Simulation summary

Formula	Space group	System	Functional	Calculated energy band gap [eV]	observed
CdAl₅	P1̄	-	r2SCAN meta-GGA	0.0	-
TiRuAl6	P4/mmm	-	HISS	0.0	-
Ba₅Sb₃P	Cmc2₁	-	DFT (PBEsol)	0.3	-
Cs₂H₂FBr₃	Fmm2	-	GW (G0W0 from r²SCAN)	6.8	-
WRuAl2	P4/mmm	-	HISS	0.0	-
InGa₃P₃As	R3m	-1.5% biaxial strain parallel to (0001), zero out-of-plane strain	GW (G0W0 from HSE06)	1.5	-
TiSi₃C₄	Amm2	-	HSE06 hybrid DFT	2.5	-
MnP-type nickel germanide	-	-3% biaxial strain parallel to (001), zero out-of-plane strain	r2SCAN meta-GGA	0.0	-
KScCdF₆	P312	-	r2SCAN meta-GGA	6.0	-
Mg₃HgTe₄	P4̄3m	-	r²SCAN+D3(BJ)	1.6	-
CdZnTe₂	R3m	-	B3PW91	1.9	-
cristobalite-type germanium dioxide	P4₁2₁2	-	HSE06 hybrid DFT	5.3	GeO2 (rutile, P42/mnm): band gap = 4.68 eV
full-Heusler HfRu₂Sn	-	-	SCAN	0.0	-
CdAsO₂Cl	P2₁/m	at the lattice parameters of CdSbO₂Cl	HSE06 hybrid DFT	3.4	-
ZrSe2I2	C2/m	-1% biaxial strain in the (001) plane	GW (G0W0 from r²SCAN)	2.3	-
Mg₂PdIn	P4/mmm	-	r²SCAN+rVV10	0.0	-
Au₆BSn₂	Fm3̄m	at the lattice parameters of Ni₆BSn₂	HSE06 hybrid DFT	0.0	-
CaTiPt₂Ga	I4̄m2	-	HISS	0.0	-
Sr₂MnPbTe₄	P2/m	at the lattice parameters of Sr₂CaPbTe₄	r2SCAN meta-GGA	1.7	-
Na₂Au₂Ba₂Te₃Se	P1	-	HSE06 hybrid DFT	2.6	-
Li2AcAlTe2SeS	Cm	-	HSE06 hybrid DFT	2.7	-
rhombohedral bismuth ferrite	R3c	under biaxial strain of -2% in the (101̄0) plane	PBEsol+DMFT	2.8	-
Sb2S2Te	R3m	-	PBE0	1.5	-
Nb₂PdSi₂	Immm	under uniaxial strain of -0.75% in the [100] direction	r²SCAN+rVV10	0.0	-